{"compound": "ordered In0.5Al0.5Te", "space_group": "R3m, no. 160", "method": "PET-OMAD-S (machine-learned potential)", "Voigt–Reuss–Hill shear modulus [GPa]": 21.87, "VRH Young's modulus [GPa]": 55.49, "C11 [GPa]": 68.99, "C12 [GPa]": 28.82, "C13 [GPa]": 25.97, "C33 [GPa]": 61.41}